{"formula": "hydroxylated monoclinic HfO2 (-111) facet with 2.3 terminal OH and 2.3 μ-OH groups per nm²", "case": "C atom (in C3H7AlO; bonded to H, O and 2 C) of the adsorbed product of the step O-H* + O-AlMe(OiPr)* → (O)2Al(OiPr)* + CH4 (earlier: AlMe2(OiPr) monomer binds at O-H and loses Me as CH4), θ = 0.76 nm⁻²", "xc": "r2SCAN ΔSCF on r2SCAN+rVV10 geometries", "remark": "its lab check passed, but had no case like this; the product may have lower forms", "BE(C 1s) relative to E_vac of the surface prior to adsorption (single-line experimental calibration) [eV]": 291.47}
{"formula": "a-SiO2 (4.1 F/nm²)", "case": "C atom (bonded to 2 H, C and Si) of intact adsorbed (3-aminopropyl)triethoxysilane, θ = 0.69 nm⁻²", "xc": "HSE06 ΔSCF on r2SCAN+rVV10 geometries", "remark": "its lab check passed, but had no case like this; one small patch, and a learned potential made the glass; the surface is metastable, as it has a lower form", "BE(C 1s) relative to E_vac of the surface prior to adsorption (single-line experimental calibration) [eV]": 289.92}